DFT results

With r2SCAN with HSE06 band edges, we obtain for a missing Bi atom in BiCaO3 [P21/c] (Wyckoff position 2a (0, 0, 0)) (remark: further charges may be stable; The perfect crystal gains by a distortion that a defect or a carrier set off in another calculation, so it is probably unstable at 0 K, and these numbers are for the undistorted form) a transition level ε(-/3+) measured from the VBM of 0.64 eV and a transition level ε(-/3+) measured down from the CBM of 0.94 eV.
Calculations on W on Hf's site next to a vacancy of Hf in monoclinic HfO2 [P21/c] with HSE06 hybrid DFT (remark: W_Hf–v_Hf(+2) can rearrange into a lower defect; the host may rearrange around W_Hf–v_Hf(+2); a lower state of W_Hf–v_Hf(+2) may be missing; W_Hf–v_Hf can rearrange into a lower defect; v_Hf(+1) can rearrange into a lower defect; the host may rearrange around v_Hf(+1); a lower state of v_Hf(+1) may be missing) yield an E_bind for Fermi level at the host's own trapped hole's level (positive means attraction) of -0.81 eV.
Calculations on C5H3CoN8NaO2 [C2/c] with r2SCAN+rVV10 yield a calculated bandgap in the monolayer limit of 1.47 eV and a calculated E_g,dir (monolayer) of 1.48 eV.
Calculations on a neutral missing Te atom in β-MnO5Te2 (Te-rich limit) with r2SCAN+U yield an E_f (unrelaxed) of 7.79 eV and a ΔM_tot of 2 μB.